AM05 run on hexagonal intermetallic MoCu3Co2 in P-6m2 finished: density of states within about 0.2 eV of the Fermi level = 0.979 states/eV per atom, spin polarisation near the Fermi level = -48.95 %, largest spin moment on one atom = 1.763 μB
r²SCAN run on monoclinic intermetallic Mo5Cr in C2/m, -0.5% [010] uniaxial strain finished: density of states within about 0.2 eV of the Fermi level = 0.579 states/eV per atom, energy relative to the unstrained cell = 0.510 meV/atom, uniaxial stress, positive in tension = -2.051 GPa
LDA (VWN) run on inverse Heusler Ti2FeGa in F-43m, +1.2% uniaxial strain along [111] finished: density of states within about 0.2 eV of the Fermi level = 1.665 states/eV per atom, mean Fermi velocity = 1.490 10⁵ m/s
LDA (VWN) run on MAX-phase Mo2GaC, -0.8% [0001] uniaxial strain finished: density of states within about 0.2 eV of the Fermi level = 0.577 states/eV per atom
rSCAN run on trigonal Rh3Zn2As (rhodium zinc arsenide) in P-3m1, in the Rh3Zn2Sb lattice finished: density of states within about 0.2 eV of the Fermi level = 0.395 states/eV per atom
r²SCAN run on Ti5Mo4Cu in P4/mmm finished: density of states within about 0.2 eV of the Fermi level = 1.291 states/eV per atom
AM05 run on cubic Nb3Sb (niobium antimonide) in Pm-3n finished: density of states within about 0.2 eV of the Fermi level = 0.584 states/eV per atom
rVV10 run on orthorhombic intermetallic CaScIrPt in Amm2 (remark: doubtful) finished: density of states within about 0.2 eV of the Fermi level = 0.390 states/eV per atom, mean Fermi velocity = 4.657 10⁵ m/s
OFR2 run on rhombohedral intermetallic Mg2Y2Pt3 in R-3m finished: density of states within about 0.2 eV of the Fermi level = 0.495 states/eV per atom
SCAN+rVV10 run on monoclinic GeSbS in C2/m finished: density of states within about 0.2 eV of the Fermi level = 0.169 states/eV per atom
r²SCAN run on MnVB6 in Cm finished: density of states within about 0.2 eV of the Fermi level = 0.235 states/eV per atom, spin polarisation near the Fermi level = 28.30 %, largest spin moment on one atom = 1.463 μB
optPBE-vdW run on orthorhombic intermetallic Au3Cu in Pmmn finished: density of states within about 0.2 eV of the Fermi level = 0.302 states/eV per atom